Computed values

Compound	Symmetry	System	Functional	Remark	Result
Ti6GaSi	P-6m2	neutral Ti vacancy (site 1 of 2), 24-atom cell	HSE12s+SOC	-	density of states within about 0.4 eV of the Fermi level 0.673 states/eV per atom
Ir6 Mn1 Ti5	Immm	Zr-for-Ti substitution (next to 8 Ir), 1 in 10	r2SCAN	-	density of states within about 0.4 eV of the Fermi level 0.625 states/eV per atom; spin polarisation near the Fermi level -16.57 %; net spin moment of the cell 6.358 μB; largest spin moment on one atom 3.936 μB
Mg1 Ru2 Sc3	P4/mmm	Ir-for-Ru substitution, 1 in 8	r2SCAN+rVV10	-	density of states within about 0.4 eV of the Fermi level 0.491 states/eV per atom
Fe4 Ti1 Zn1	F-43m	neutral Fe-on-Zn antisite, 24-atom cell	v2-sregTM	doubtful	density of states within about 0.4 eV of the Fermi level 0.751 states/eV per atom; spin polarisation near the Fermi level -18.56 %; net spin moment of the cell 29.86 μB; largest spin moment on one atom 2.945 μB
D019 Ni₃In	-	Na-for-In substitution, 1 in 6	HSE06	doubtful: the cell isn't fully relaxed	density of states within about 0.4 eV of the Fermi level 0.269 states/eV per atom; spin polarisation near the Fermi level -16.17 %; net spin moment of the cell 13.83 μB; largest spin moment on one atom 0.929 μB
TiSnPt2Se8	P-1	-	HSE06	-	density of states within about 0.4 eV of the Fermi level 0.146 states/eV per atom
Co1 Ni2 Si4 Ti2	P3m1	-	r2SCAN+rVV10	-	density of states within about 0.4 eV of the Fermi level 0.314 states/eV per atom
Ag2 Cu4 Ni1	I4mm	neutral missing Ni atom, 35-atom cell	HISS	-	density of states within about 0.4 eV of the Fermi level 0.222 states/eV per atom
As1 Sc1 Te1	P4/nmm	neutral missing Te atom, 24-atom cell	PBEsol	doubtful	density of states within about 0.4 eV of the Fermi level 0.271 states/eV per atom
ordered Cs₀.₅K₀.₅AgF₃	I422	-	WC	-	density of states within about 0.4 eV of the Fermi level 0.263 states/eV per atom
Cu2 Ta1	P6/mmm	-	r2SCAN+SOC	-	density of states within about 0.4 eV of the Fermi level 0.321 states/eV per atom
Nb1 Zn6 Zr1	P4/mmm	Mg-for-Zn substitution (next to 4 Nb and 8 Zn), 1 in 24	vdW-DF-cx	-	density of states within about 0.4 eV of the Fermi level 0.542 states/eV per atom